Calculated properties

dehydrated amorphous SiO2 with strained, exposed Si sites and 1.4 free OH/nm², C atom (in C2H3O2; bonded to 3 H and C) of reacted acetic acid (split into C2H3O2 (on Si) and H (on O)), coverage 0.69 per nm² by r2SCAN ΔSCF on r2SCAN+rVV10 geometries (remark: its lab check passed, but had no case like this; one small patch, and a learned potential made the glass; the surface is metastable, as it has a lower form; other products may be lower) -> C 1s XPS binding energy referred to the vacuum level of the surface before adsorption and calibrated to a single measured peak 291.59 eV